Simulation summary

Formula; Space group; System; Theory; Result
NbCuAl; P63/mmc; -; PBEsol; "in-plane ρλ product 46.42 10⁻¹⁶ Ω m²; ρλ along the c-axis 9.595 10⁻¹⁶ Ω m²; Poisson's ratio (Voigt–Reuss–Hill average) 0.253; longitudinal sound speed in the polycrystalline material 6.504 km/s; speed of sound (shear waves, polycrystal) 3.741 km/s; Debye temperature derived from elastic moduli 504.1 K"
TiTaGe; I4/mmm; -; PBEsol; "in-plane ρλ product 12.88 10⁻¹⁶ Ω m²; ρλ along the c-axis 15.59 10⁻¹⁶ Ω m²; Poisson's ratio (Voigt–Reuss–Hill average) 0.385"
AgZn; No. 166; -; r2SCAN; "in-plane ρλ product 8.587 10⁻¹⁶ Ω m²; ρλ along the c-axis 8.358 10⁻¹⁶ Ω m²"
Ag4RhNi; I422; -; PBEsol; "in-plane ρλ product 14.02 10⁻¹⁶ Ω m²; ρλ along the c-axis 7.488 10⁻¹⁶ Ω m²"
NbWMo; P3m1; -; PBEsol; "in-plane ρλ product 7.430 10⁻¹⁶ Ω m²; ρλ along the c-axis 7.205 10⁻¹⁶ Ω m²"
Mo2CGe; No. 160; lattice parameters set to V2CGe values; r2SCAN; "in-plane ρλ product 7.201 10⁻¹⁶ Ω m²; ρλ along the c-axis 10.09 10⁻¹⁶ Ω m²"
CdPt3; No. 123; lattice parameters set to Pt3Au values; PBEsol; "in-plane ρλ product 5.718 10⁻¹⁶ Ω m²; ρλ along the c-axis 15.80 10⁻¹⁶ Ω m²"
CuMgBa2; No. 160; lattice parameters set to Ba2MgPd values; r2SCAN; "in-plane ρλ product 20.38 10⁻¹⁶ Ω m²; ρλ along the c-axis 26.67 10⁻¹⁶ Ω m²"
InIr2Sc; No. 123; -; r2SCAN; "in-plane ρλ product 35.73 10⁻¹⁶ Ω m²; ρλ along the c-axis 20.34 10⁻¹⁶ Ω m²"
RuTi2Ta; No. 123; lattice parameters set to ZrTi2Ru values; r2SCAN; "in-plane ρλ product 8.401 10⁻¹⁶ Ω m²; ρλ along the c-axis 19.80 10⁻¹⁶ Ω m²"
CdAg; P4/nmm; -; r2SCAN; "in-plane ρλ product 9.012 10⁻¹⁶ Ω m²; ρλ along the c-axis 10.64 10⁻¹⁶ Ω m²"
AlPdTa; No. 107; -; r2SCAN; "in-plane ρλ product 13.79 10⁻¹⁶ Ω m²; ρλ along the c-axis 25.06 10⁻¹⁶ Ω m²"
VNb2; I4/mmm; -; PBEsol; "in-plane ρλ product 4.148 10⁻¹⁶ Ω m²; ρλ along the c-axis 5.821 10⁻¹⁶ Ω m²"
Zn4AuHf; No. 191; -; PBEsol; "in-plane ρλ product 13.63 10⁻¹⁶ Ω m²; ρλ along the c-axis 8.603 10⁻¹⁶ Ω m²; Poisson's ratio (Voigt–Reuss–Hill average) 0.325; longitudinal sound speed in the polycrystalline material 4.095 km/s; speed of sound (shear waves, polycrystal) 2.084 km/s; Debye temperature derived from elastic moduli 279.2 K"
NbVW2; P4/mmm; -; r2SCAN; "in-plane ρλ product 6.267 10⁻¹⁶ Ω m²; ρλ along the c-axis 7.022 10⁻¹⁶ Ω m²"
CuRh2Ba; No. 166; -; PBEsol; "in-plane ρλ product 12.12 10⁻¹⁶ Ω m²; Poisson's ratio (Voigt–Reuss–Hill average) 0.323"
AlInTi2; No. 119; -; r2SCAN; "in-plane ρλ product 37.46 10⁻¹⁶ Ω m²; ρλ along the c-axis 20.13 10⁻¹⁶ Ω m²"
NbV3; No. 123; -; r2SCAN; "in-plane ρλ product 4.044 10⁻¹⁶ Ω m²; ρλ along the c-axis 3.776 10⁻¹⁶ Ω m²"
Ru2CuAl; P4mm; -; r2SCAN; "in-plane ρλ product 19.81 10⁻¹⁶ Ω m²; ρλ along the c-axis 28.68 10⁻¹⁶ Ω m²"
InTi; No. 123; lattice parameters set to TiAl values; optB88-vdW; "in-plane ρλ product 9.212 10⁻¹⁶ Ω m²; ρλ along the c-axis 15.17 10⁻¹⁶ Ω m²"
NbHf2C3; No. 164; -; PBEsol; "in-plane ρλ product 14.16 10⁻¹⁶ Ω m²; ρλ along the c-axis 13.19 10⁻¹⁶ Ω m²; Poisson's ratio (Voigt–Reuss–Hill average) 0.199; longitudinal sound speed in the polycrystalline material 6.923 km/s; speed of sound (shear waves, polycrystal) 4.242 km/s; Debye temperature derived from elastic moduli 612.8 K"
fluorite-type cobalt disilicide; No. 225; +2% isotropic strain within the (111) plane; LDA; "in-plane ρλ product 9.452 10⁻¹⁶ Ω m²; ρλ along the c-axis 9.102 10⁻¹⁶ Ω m²; E_strain 11.34 meV per atom; direction-averaged in-plane stress σip (positive for tension) 7.081 GPa"
NiTi3; No. 123; -; r2SCAN; "in-plane ρλ product 10.35 10⁻¹⁶ Ω m²; ρλ along the c-axis 13.58 10⁻¹⁶ Ω m²"
MgRhZn; I4mm; -; LDA; "in-plane ρλ product 15.98 10⁻¹⁶ Ω m²; ρλ along the c-axis 11.04 10⁻¹⁶ Ω m²"
Ir2RuSi2; No. 164; -; PBEsol; "in-plane ρλ product 8.249 10⁻¹⁶ Ω m²; ρλ along the c-axis 12.39 10⁻¹⁶ Ω m²; Poisson's ratio (Voigt–Reuss–Hill average) 0.314; longitudinal sound speed in the polycrystalline material 5.561 km/s; speed of sound (shear waves, polycrystal) 2.896 km/s; Debye temperature derived from elastic moduli 401.4 K"
BaSrZn; P4/mmm; -; PBEsol; "in-plane ρλ product 15.70 10⁻¹⁶ Ω m²; ρλ along the c-axis 28.11 10⁻¹⁶ Ω m²; Poisson's ratio (Voigt–Reuss–Hill average) 0.222; longitudinal sound speed in the polycrystalline material 2.834 km/s; speed of sound (shear waves, polycrystal) 1.695 km/s; Debye temperature derived from elastic moduli 166.4 K"
white tin (tin); -; -; r2SCAN+D3(BJ)-ATM; "in-plane ρλ product 8.389 10⁻¹⁶ Ω m²; ρλ along the c-axis 9.784 10⁻¹⁶ Ω m²"
Ni2YGeP; No. 107; -; PBEsol; "in-plane ρλ product 14.66 10⁻¹⁶ Ω m²; ρλ along the c-axis 8.953 10⁻¹⁶ Ω m²; Poisson's ratio (Voigt–Reuss–Hill average) 0.281; longitudinal sound speed in the polycrystalline material 5.918 km/s; speed of sound (shear waves, polycrystal) 3.266 km/s; Debye temperature derived from elastic moduli 443.5 K"
Zr3PdZn2; P4/mmm; -; r2SCAN; "in-plane ρλ product 14.96 10⁻¹⁶ Ω m²; ρλ along the c-axis 12.23 10⁻¹⁶ Ω m²; Poisson's ratio (Voigt–Reuss–Hill average) 0.392"
WNbHfC2; No. 160; -; PBEsol; "in-plane ρλ product 16.34 10⁻¹⁶ Ω m²; ρλ along the c-axis 15.52 10⁻¹⁶ Ω m²; Poisson's ratio (Voigt–Reuss–Hill average) 0.246; longitudinal sound speed in the polycrystalline material 6.097 km/s; speed of sound (shear waves, polycrystal) 3.539 km/s; Debye temperature derived from elastic moduli 500.5 K"
GaPt2Sc; No. 139; -; r2SCAN; "in-plane ρλ product 56.68 10⁻¹⁶ Ω m²; ρλ along the c-axis 33.13 10⁻¹⁶ Ω m²"
Ni3V; No. 139; lattice parameters set to TaNi3 values; PBEsol; "in-plane ρλ product 12.70 10⁻¹⁶ Ω m²; ρλ along the c-axis 12.56 10⁻¹⁶ Ω m²"